Simulation summary

Crystal	Case	Method	Net spin on all the Al atoms [electrons]	Net spin on all the O atoms [electrons]	Net spin on all the Os atoms [electrons]
alpha-Al2O3	osmium at the aluminum position (Os(Al)), spin-1/2 center with charge 0 and roughly C3 symmetry	DD-PBE0 on HSE06 geometries	0.01	0.19	0.80